Computed values

According to HSE06 hybrid DFT, InGaAl6N8 (P3m1) has a theoretical smallest direct gap of 2.318 eV. According to r2SCAN meta-GGA, Hf2MoAg (Fm-3m) has an average volume per atom of 18.5 Å³/atom. According to DFT (PBEsol), AgAu2Al (Cm) (remark: doubtful: it relaxed to a cell whose proportions differ from the given one's by over 8%) has a lowest Γ-point phonon frequency excluding acoustic modes (imaginary reported as negative) of 68.20 1/cm. At the r2SCAN meta-GGA level, Zr5VC6 (P-3m1) shows an average volume per atom of 12.4 Å³/atom. At the HISS level, AgInTe2 (I-42d) (pressure: 1.5 GPa) shows a lowest Γ-point phonon frequency excluding acoustic modes (imaginary reported as negative) of 30.87 1/cm. At the DFT-LDA level, Fe2Al (I4/mcm) shows a theoretical band-gap energy of 0.00 eV. At the PET-OMat-S (machine-learned potential) level, TiTaAl2 (P2/m) shows an average volume per atom of 17.0 Å³/atom. According to PET-OMAD-S (machine-learned potential), InAlS2 (I4/mcm) has a formation energy per atom of -0.84 eV/atom. According to Stillinger-Weber (force field), zinc-blende HgSe (F-43m) (under biaxial strain of +1% in the (110) plane) has a lowest Γ-point phonon frequency excluding acoustic modes (imaginary reported as negative) of 213.6 1/cm. According to PET-OMat-S (machine-learned potential), TaPt8 (I4/mmm) (+1.6% [100] uniaxial strain, lateral dimensions fixed) has a strain energy E_s of 4.327 meV per atom and an applied uniaxial stress (σ > 0 for tension) of 5.354 GPa. According to r2SCAN meta-GGA, BeZn2OTe2 (P63mc) has an average volume per atom of 21.0 Å³/atom. At the PET-MAD-S 1.6 (machine-learned potential) level, WPd2 (Immm) (under biaxial strain of +3% in the (001) plane) shows an average volume per atom of 15.5 Å³/atom.